Computed values

| formula | symmetry | system | theory | result |
|---|---|---|---|---|
| Co$_{3}$NiSi$_{8}$ | C2/m | under uniaxial strain of -3.6% in the [001] direction | DFT (PBEsol) | N(E) within ~0.4 eV of E$_{F}$ 0.263 states/eV per atom; strain energy E$_{s}$ 11.41 meV atom⁻¹; stress along the uniaxial loading direction (positive for tension) -8.255 GPa |
| Pb2Hg3S5 | I-4m2 | - | DFT (PBEsol) | effective mass of electrons 0.36 m_0 |
| CoNiO$_{4}$ | - | freestanding sheet, uniaxial Δa/a$_{0}$ = -2%, with a the shortest lattice vector | WC | E$_{vac}$ − E$_{F}$ 7.80 eV |
| MgMoO$_{6}$Pb$_{2}$ | I4/m | - | DFT-LDA | volume 12.2 Å^3/atom |